DFT-LDA gives the (0001) surface of NiAl6 [R-3, No. 148] (11.2 Å film) a work function Φ of 4.2 eV. r2SCAN meta-GGA gives a neutral In antisite on the Sb site (In_Sb) (site 2 of 4) in InGa4PSb4 [R3m, No. 160] (30-atom cell) a DOS near E_F (about ±0.4 eV) of 0.202 states/eV per atom.